Computed values

| Crystal | Symmetry | Theory | O 2p orbital occupancy per atom | Occupied O 2p band centre relative to the VBM [eV] |
|---|---|---|---|---|
| Tl4PaNp3O12 | #148 | r2SCAN+U | 4.6 | -2.82 |